Simulation summary

Rb2SiSe3 (C2/m) / r2SCAN with spin–orbit coupling / SOC-induced valence-band spin splitting: 0.00 meV / valence-band spin-splitting coefficient α: 0.00 eV Å / conduction band spin-splitting energy: 0.00 meV / spin-splitting parameter α of the conduction band: 0.00 eV Å
NiLi2O3 (C2/m) / r2SCAN with spin–orbit coupling / SOC-induced valence-band spin splitting: 0.00 meV / valence-band spin-splitting coefficient α: 0.00 eV Å / conduction band spin-splitting energy: 0.00 meV / spin-splitting parameter α of the conduction band: 0.00 eV Å
GaYBa2Te5 (Cmc2_1) / r2SCAN with spin–orbit coupling / SOC-induced valence-band spin splitting: 3 meV / valence-band spin-splitting coefficient α: 0.17 eV Å / conduction band spin-splitting energy: 13 meV / spin-splitting parameter α of the conduction band: 0.65 eV Å
PbLi2SiS4 (I-42m) / r2SCAN with spin–orbit coupling / SOC-induced valence-band spin splitting: 1 meV / conduction band spin-splitting energy: 1500 meV
C16H18 (P2_1/c) / r2SCAN with spin–orbit coupling / SOC-induced valence-band spin splitting: 0.00 meV / valence-band spin-splitting coefficient α: 0.00 eV Å / conduction band spin-splitting energy: 0.00 meV / spin-splitting parameter α of the conduction band: 0.00 eV Å
ZnSrBaS3 (Pnma) / r2SCAN with spin–orbit coupling / SOC-induced valence-band spin splitting: 0.00 meV / valence-band spin-splitting coefficient α: 0.00 eV Å / conduction band spin-splitting energy: 0.00 meV / spin-splitting parameter α of the conduction band: 0.00 eV Å
Cr2GaCsO8 (P-3m1) / r2SCAN with spin–orbit coupling / SOC-induced valence-band spin splitting: 0.00 meV / valence-band spin-splitting coefficient α: 0.00 eV Å / conduction band spin-splitting energy: 0.00 meV / spin-splitting parameter α of the conduction band: 0.00 eV Å
C4H9Br2NO2 (P2_12_12_1) / r2SCAN with spin–orbit coupling / SOC-induced valence-band spin splitting: 2 meV / conduction band spin-splitting energy: 1 meV
In2NaCsI4 (P2/m) / r2SCAN with spin–orbit coupling / SOC-induced valence-band spin splitting: 0.00 meV / valence-band spin-splitting coefficient α: 0.00 eV Å / conduction band spin-splitting energy: 0.00 meV / spin-splitting parameter α of the conduction band: 0.00 eV Å
YPb2KBr8 (P2/m) / r2SCAN with spin–orbit coupling / SOC-induced valence-band spin splitting: 0.00 meV / valence-band spin-splitting coefficient α: 0.00 eV Å / conduction band spin-splitting energy: 0.00 meV / spin-splitting parameter α of the conduction band: 0.00 eV Å
C12H10BrNO (P-1) / r2SCAN with spin–orbit coupling / SOC-induced valence-band spin splitting: 0.00 meV / valence-band spin-splitting coefficient α: 0.00 eV Å / conduction band spin-splitting energy: 0.00 meV / spin-splitting parameter α of the conduction band: 0.00 eV Å
Mg3Ba4H14 (P-62m) / r2SCAN with spin–orbit coupling / SOC-induced valence-band spin splitting: 0.00 meV / conduction band spin-splitting energy: 0.00 meV
Tl2AsHS4 (P1) / r2SCAN with spin–orbit coupling / SOC-induced valence-band spin splitting: 17 meV / conduction band spin-splitting energy: 220 meV
Ga2AuCuSe4 (I-4) / r2SCAN with spin–orbit coupling / SOC-induced valence-band spin splitting: 2 meV / valence-band spin-splitting coefficient α: 0.19 eV Å / conduction band spin-splitting energy: 5 meV / spin-splitting parameter α of the conduction band: 0.71 eV Å
La4Sr3O9 (Cc) / r2SCAN with spin–orbit coupling / SOC-induced valence-band spin splitting: 0.00 meV / conduction band spin-splitting energy: 0.00 meV
Li2NaBO3 (P2_1/c) / r2SCAN with spin–orbit coupling / SOC-induced valence-band spin splitting: 0.00 meV / valence-band spin-splitting coefficient α: 0.00 eV Å / conduction band spin-splitting energy: 0.00 meV / spin-splitting parameter α of the conduction band: 0.00 eV Å
Ti2O(PO4)2·H2O (P2_1) / r2SCAN with spin–orbit coupling / SOC-induced valence-band spin splitting: 0.00 meV / conduction band spin-splitting energy: 16 meV / spin-splitting parameter α of the conduction band: 0.12 eV Å
Zr2ON2 (P1) / r2SCAN with spin–orbit coupling / SOC-induced valence-band spin splitting: 3 meV / conduction band spin-splitting energy: 0.00 meV
Li12Na3RbSi4O16 (I4/m) / r2SCAN with spin–orbit coupling / SOC-induced valence-band spin splitting: 0.00 meV / valence-band spin-splitting coefficient α: 0.00 eV Å / conduction band spin-splitting energy: 0.00 meV / spin-splitting parameter α of the conduction band: 0.00 eV Å
HeSiO2 (R-3c) / r2SCAN with spin–orbit coupling / SOC-induced valence-band spin splitting: 0.00 meV / valence-band spin-splitting coefficient α: 0.00 eV Å / conduction band spin-splitting energy: 0.00 meV / spin-splitting parameter α of the conduction band: 0.00 eV Å
In2Na2SiS6 (Cc) / r2SCAN with spin–orbit coupling / SOC-induced valence-band spin splitting: 7 meV / valence-band spin-splitting coefficient α: 0.07 eV Å / conduction band spin-splitting energy: 0.00 meV
GaAuI3Br (P1) / r2SCAN with spin–orbit coupling / SOC-induced valence-band spin splitting: 25 meV / conduction band spin-splitting energy: 9 meV / spin-splitting parameter α of the conduction band: 0.20 eV Å
sodalite-type Al6Ca4O13 / r2SCAN with spin–orbit coupling / SOC-induced valence-band spin splitting: 0.00 meV / conduction band spin-splitting energy: 0.00 meV
LiSb4F13 (I-4) / r2SCAN with spin–orbit coupling / SOC-induced valence-band spin splitting: 0.00 meV / conduction band spin-splitting energy: 14 meV
TaLaN3 (C2/m) / r2SCAN with spin–orbit coupling / SOC-induced valence-band spin splitting: 0.00 meV / valence-band spin-splitting coefficient α: 0.00 eV Å / conduction band spin-splitting energy: 0.00 meV / spin-splitting parameter α of the conduction band: 0.00 eV Å
NaFrSO4 (P2_1/m) / r2SCAN with spin–orbit coupling / SOC-induced valence-band spin splitting: 0.00 meV / valence-band spin-splitting coefficient α: 0.00 eV Å / conduction band spin-splitting energy: 0.00 meV / spin-splitting parameter α of the conduction band: 0.00 eV Å
C3H9Li2NO7S (P-1) / r2SCAN with spin–orbit coupling / SOC-induced valence-band spin splitting: 0.00 meV / valence-band spin-splitting coefficient α: 0.00 eV Å / conduction band spin-splitting energy: 0.00 meV / spin-splitting parameter α of the conduction band: 0.00 eV Å
CuRhSrH6 (P312) / r2SCAN with spin–orbit coupling / SOC-induced valence-band spin splitting: 37 meV / conduction band spin-splitting energy: 33 meV
SnCsBO3 (P2_13) / r2SCAN with spin–orbit coupling / SOC-induced valence-band spin splitting: 4 meV / conduction band spin-splitting energy: 0.00 meV
HgS (Pmmn) / r2SCAN with spin–orbit coupling / SOC-induced valence-band spin splitting: 0.00 meV / valence-band spin-splitting coefficient α: 0.00 eV Å / conduction band spin-splitting energy: 0.00 meV / spin-splitting parameter α of the conduction band: 0.00 eV Å
C2H6N8O3 (P-1) / r2SCAN with spin–orbit coupling / SOC-induced valence-band spin splitting: 0.00 meV / valence-band spin-splitting coefficient α: 0.00 eV Å / conduction band spin-splitting energy: 0.00 meV / spin-splitting parameter α of the conduction band: 0.00 eV Å
Bi3AsO7 (P-1) / r2SCAN with spin–orbit coupling / SOC-induced valence-band spin splitting: 0.00 meV / valence-band spin-splitting coefficient α: 0.00 eV Å / conduction band spin-splitting energy: 0.00 meV / spin-splitting parameter α of the conduction band: 0.00 eV Å